## bare Ru(0001), surface Ru atom (bonded to H and 9 Ru; level with the adsorbate-free surface's top heavy atom; one of 3 alike) beside the adsorbed product of the step Pt(MeCp)Me3 → C9H15Pt* + H* (Pt(MeCp)Me3 dissociates at a C-H bond of the ring's methyl), coverage 0.99 per nm²
r²SCAN ΔSCF on r²SCAN+rVV10 geometries results
remark: its lab check passed, but had no case like this; the product may have lower forms
E$_B$(Ru 3d5/2) (E$_F$ = 0, calibrated to one experimental line): 279.65 eV
Ru 3d5/2 binding energy shift relative to the substrate peak: -0.35 eV
initial-state contribution to the Ru 3d5/2 core-level shift relative to the substrate peak: -0.28 eV
Ru 3d5/2 core-level shift from the substrate line (final-state part only): -0.07 eV